Calculated properties

crystal	space group	theory	result
Bi4O4Se3	Amm2	the Wannier-Mott model (on r2SCAN's masses and permittivity)	E_b (Wannier-Mott) 0.0351 eV; effective Bohr radius of the Mott-Wannier exciton 18.6 Å
Pd4Rh	I4/m	DFT (r2SCAN)	mean atomic volume 14.8 Å³ per atom
UAgF6	P42/mcm	r2SCAN+U	formation enthalpy -3.13 eV/atom
Gd2MoO6	P212121	DFT (r2SCAN)	formation enthalpy -3.11 eV/atom